Simulation summary

We ran r²SCAN on neutral V_{Hf} (site 3 of 3) in Hf3Nb3TiC7 (#8) (42-atom host supercell, chemical potentials taken from the elemental phases) and found that its defect formation energy is 7.99 eV.
When the (110) facet of MgScZnIn (#216) (12.0 Å thin film) is calculated with HISS (remark: doubtful: it includes the strain energy of another functional's geometry), the γ_surf is 0.93 J m-2.
We ran r2SCAN+rVV10 on Sc2Pt10SiGe (#139) and found that its calculated band-gap energy is 0.00 eV.
We ran HSE06+D3(BJ) on Ta4BiS7 (#8) (middle pair) and found that its density of states N(E) averaged over approximately EF ± 0.4 eV is 0.406 states/eV per atom.
We ran HSE06 on B_{Al} in InGa2AlSb4 (#121) (1 out of 5) and found that its calculated largest energy gap near the Fermi level is 0.885 eV and its calculated energy gap between occupied and unoccupied states is 0.885 eV.
When a neutral Mg-on-Cu antisite (site 3 of 3) in Mg4RhCu3 (P4/mmm) (32-atom cell) is calculated with r²SCAN, the density of states N(E) averaged over approximately EF ± 0.4 eV is 0.380 states/eV per atom.
We ran r2SCAN+rVV10 on ZrO2 (P42/nmc) and found that its calculated largest energy gap near the Fermi level is 4.592 eV and its calculated energy gap between occupied and unoccupied states is 4.592 eV. Experimentally, it has a band gap of 5.8 eV (tetragonal).
When the (111) facet of Sc6Al2O (#225) (20.2 Å thin film) is calculated with LDA, the work function Φ is 4.03 eV.
When AlPtPd2 (#12) is calculated with PET-OMAD-S (machine-learned potential), the bulk modulus B0 is 191 GPa.
When the (101) facet of Nb4NiP (#124) (3.8 Å thin film) is calculated with HISS, the density of states N(E) averaged over approximately EF ± 0.2 eV is 0.631 states/eV per atom.
When CsNa2H3 (Immm) is calculated with HSE06, the mean atomic volume is 19.8 Å³/atom.
We ran r²SCAN on the (100) facet of La3Fe2N3P2 (#139) (5.6 Å thin film) and found that its density of states N(E) averaged over approximately EF ± 0.2 eV is 0.314 states/eV per atom, its degree of spin polarisation around EF is 29.01 % and its highest spin moment of any atom is 2.422 μ_B.
When Mg_{Ga} (site 2 of 2) in Sc3In3Ga2N8 (#10) (1 out of 4) is calculated with HSE06 (remark: doubtful: the cell isn't fully relaxed), the calculated largest energy gap near the Fermi level is 2.416 eV and the calculated energy gap between occupied and unoccupied states is 0.000 eV.
We ran GGA-PBEsol on neutral Co_{Cr} in Cr3Co (#223) (32-atom host supercell, Cr-rich regime) and found that its defect formation energy is -0.03 eV.
When AuAg4In (C2/m) is calculated with HSE06 (remark: doubtful: it includes the strain energy of another functional's geometry), the ΔEf is -0.08 eV per atom.
We ran GGA-PBEsol on the (001) surface of Au4Cu2Zn3 (C2/m) (11.8 Å film) (remark: doubtful: the k-mesh, or the interpolation on it, may be too coarse) and found that its density of states N(E) averaged over approximately EF ± 0.2 eV is 0.269 states/eV per atom.